r²SCAN predicts that the (11-20) surface of rhombohedral Ca4IrO6 in #167 (top layer Ca2O2, then Ca) has a tensile surface stress averaged over directions of -0.1 N/m.

r2SCAN+rVV10 predicts that the (001) surface of monoclinic KYGeS4 in #4 (top layer K, then S) has a tensile surface stress averaged over directions of 0.1 N/m.

r²SCAN gives the (100) surface of A15 Mo3Ga (top layer half a layer of Mo, then Mo2Ga) a tensile surface stress averaged over directions of 2.5 N/m.

r²SCAN gives the (011) surface of orthorhombic iridium monosilicide (top layer Si, then Ir) a tensile surface stress averaged over directions of -1.0 N/m.

r2SCAN+rVV10 gives the (20-1) surface of Sb2Se3 in C2/m (ending in SbSe over Se and Sb) a tensile surface stress averaged over directions of 0.3 N/m.

r²SCAN gives the (001) surface of orthorhombic Mg6Ir in #63 (top layer half a layer of Mg, then Mg) a tensile surface stress averaged over directions of 1.4 N/m.

r²SCAN gives the (001) surface of β-Li2TiO3 in C2/c (ending in half a plane of Li over 3 O) a tensile surface stress averaged over directions of -1.5 N/m.

r2SCAN+rVV10 gives the (0001) surface of CaAl2Si2-type BaCd2As2 (top layer Cd, then As) a tensile surface stress averaged over directions of 0.4 N/m.